According to GGA-PBEsol, trigonal In₂Al₄As₃Sb₃ [P3m1, no. 156] has a cell parameter a of 4.273 Å and a c-axis lattice parameter of 21.01 Å.